First-principles data

Q: What does PBEsol on HSE06 geometries give for B on Si's site next to B on Si's site in 3C-SiC (space group F-43m) (3C polytype, charge -1, spin 1/2, about Cs symmetry, nucleus: C with 1 B at 1.67 Å and 2 Si at 1.87 Å, with the most spin)?
A: The ¹³C isotropic hyperfine parameter a_iso is 51.3 MHz, the axial component b of the carbon-13 hyperfine tensor (A∥ = a + 2b) is 44.1 MHz and the net unpaired spin inside the atomic Voronoi polyhedron is 0.491 electrons.

Q: What does r²SCAN on HSE06 geometries give for Si on C's site next to a vacancy of C in C (space group Fd-3m) (charge -1, spin 1/2, about C2h symmetry, nucleus: C with 4 C at 1.54 to 1.56 Å, 1.54 Å from the atom with the most spin, mean of 4 alike) (remark: in a test radical the isotropic part was over 25% off the all-electron value)?
A: The ¹³C isotropic hyperfine parameter a_iso is -5.90 MHz and the axial component b of the carbon-13 hyperfine tensor (A∥ = a + 2b) is 0.59 MHz.